First-principles data

r²SCAN run on monoclinic (C₅H₅NBr)(BF₄) in C2/c finished: modulus of rigidity (G) = 5 GPa, E-modulus = 12 GPa
r²SCAN run on rhombohedral DyAgO₂ in R3̄m finished: modulus of rigidity (G) = 31 GPa, E-modulus = 85 GPa
r²SCAN run on LaPd5 in P6/mmm finished: modulus of rigidity (G) = 47 GPa, E-modulus = 126 GPa
r2SCAN+U run on trigonal Ti₂V₄O₉ in P3̄c1 finished: modulus of rigidity (G) = 96 GPa, E-modulus = 250 GPa
r²SCAN run on La5AuIn2 in Pbam finished: modulus of rigidity (G) = 15 GPa, E-modulus = 41 GPa
r2SCAN+U+rVV10 run on CdI2-type nickel dioxide finished: modulus of rigidity (G) = 54 GPa, E-modulus = 134 GPa
r²SCAN run on Hf3MoC4 in R-3m finished: modulus of rigidity (G) = 202 GPa, E-modulus = 485 GPa
r2SCAN+rVV10 run on triclinic HgVO₃ in P1̄ finished: modulus of rigidity (G) = 22 GPa, E-modulus = 59 GPa
r²SCAN run on triclinic Ge₇Si₂₅ in P1 finished: modulus of rigidity (G) = 66 GPa, E-modulus = 160 GPa
r2SCAN+rVV10 run on monoclinic ZnGa₂TeS₃ in P2/m finished: modulus of rigidity (G) = 19 GPa, E-modulus = 49 GPa
r²SCAN run on 2H-silicon carbide finished: modulus of rigidity (G) = 201 GPa, E-modulus = 466 GPa [experimental value: SiC (phase not stated): shear modulus = 168 GPa (298 K); SiC (α, P63mc): Young's modulus = 390 GPa (ceramic, sintered)]
r²SCAN run on monoclinic Li₂MnCrO₄ in C2/c finished: modulus of rigidity (G) = 81 GPa, E-modulus = 201 GPa
r2SCAN+rVV10 run on monoclinic NbSe₂I₂ in C2/m finished: modulus of rigidity (G) = 13 GPa, E-modulus = 34 GPa
r²SCAN run on monoclinic iron orthoniobate in C2/m finished: modulus of rigidity (G) = 61 GPa, E-modulus = 163 GPa
r2SCAN+rVV10 run on trigonal CsScW₂O₈ in P3̄m1 finished: modulus of rigidity (G) = 21 GPa, E-modulus = 53 GPa
r²SCAN run on hexagonal Th₃Ru₂Al₄ in P6̄2m finished: modulus of rigidity (G) = 44 GPa, E-modulus = 116 GPa
r²SCAN run on tetragonal LaCo₂Ge₂ in I4/mmm finished: modulus of rigidity (G) = 65 GPa, E-modulus = 161 GPa
r²SCAN run on layered perovskite Rb₂MgF₄ finished: modulus of rigidity (G) = 22.9 GPa, E-modulus = 59.1 GPa
r²SCAN run on monoclinic Ca₂BiF in P2₁/c finished: modulus of rigidity (G) = 24 GPa, E-modulus = 60 GPa
r²SCAN run on orthorhombic TcSb₂ in Pnnm finished: modulus of rigidity (G) = 68 GPa, E-modulus = 171 GPa
r2SCAN+U run on wolframite-type zinc tungstate finished: modulus of rigidity (G) = 57 GPa, E-modulus = 154 GPa
r²SCAN run on monoclinic HgGa₄As₄Se in Cm finished: modulus of rigidity (G) = 38 GPa, E-modulus = 95 GPa
r²SCAN run on rhombohedral MnFe₃Si₄ in R3 finished: modulus of rigidity (G) = 115 GPa, E-modulus = 292 GPa
r²SCAN run on orthorhombic SrCa₂Ir in Cmcm finished: modulus of rigidity (G) = 16 GPa, E-modulus = 40 GPa